a-In–Ga–Zn–O with cation ratio In:Ga:Zn = 2:3:1, O atom (bonded to 1 In and 2 Ga; 2.98 Å from the defect) at an O vacancy (charge 0; the missing O was bonded to 1 In and 2 Ga; nearest metals Ga at 1.7 Å, Ga at 1.8 Å, In at 2.6 Å, In at 3.2 Å and Zn at 3.5 Å) by DFT-r2SCAN (remark: not checked against measurements; a learned potential made the glass; with the core hole its sign may differ) → initial-state O 1s binding-energy shift (relative to its element's mean in the defect-free film) -0.03 eV, initial-state O 1s binding-energy shift (relative to the same atom without the defect) 0.04 eV
one adsorbed Pt atom on the bare (110) surface of InAs by DFT-PBEsol (remark: the same calculation in r2SCAN+rVV10 missed its lab check on barriers; the adatom is metastable, as it's lower once it enters or rearranges the surface; it may sink or react before it hops; probably depends on the cell's size) → hopping diffusion barrier in the easiest direction 0.391 eV